Simulation summary

According to r²SCAN, a (110)-oriented surface of MgCu6O8 (Fm-3m) (half a layer of O termination above half a layer of Cu, half a layer of O and Cu2MgO4) has a tensile surface stress averaged over directions of 1.0 N/m.
At the r²SCAN level, hexagonal zirconium monophosphide shows a formation energy of -1.56 eV per atom.